Computed values

| formula | functional | remark | adsorption Gibbs free energy ΔG_ads(T, p) at T = 200 °C and p = 10 Pa, harmonic approximation [eV] | adsorption Gibbs free energy ΔG_ads(T, p) at T = 300 °C and p = 10 Pa, harmonic approximation [eV] | adsorption Gibbs free energy ΔG_ads(T, p) at T = 400 °C and p = 10 Pa, harmonic approximation [eV] |
|---|---|---|---|---|---|
| atomic Br adsorbed on Sc/Si-terminated ScSi(010) (axes c < a < b) | optB88-vdW//rev-vdW-DF2 | the same calculation in rev-vdW-DF2 missed its lab check on binding energies | -3.45 | -3.25 | -3.05 |
| CH3C(CH3)NH on Al-terminated Ni2Al3(10-11) | rev-vdW-DF2 | this method missed its lab check on binding energies | -0.88 | -0.59 | -0.30 |
| CH3Cl adsorbate on Al/Cu-terminated η2-CuAl(001) slab (axes b < c < a) | rev-vdW-DF2 | this method missed its lab check on binding energies | 0.62 | 0.83 | 1.03 |
| ZrCpCl3 adsorbed on Al-terminated D023-ZrAl3(110) | r2SCAN+rVV10//rev-vdW-DF2 | the same calculation in rev-vdW-DF2 missed its lab check on binding energies | -0.27 | 0.02 | 0.31 |